## ZnF2(101), top Zn atom (originally bonded to 5 F), 1.32 nm² cell
r2SCAN+rVV10 results
Bader charge of the Zn atom: 1.52 e
bond length from the Zn atom to its nearest bonded surface atom: 1.92 Å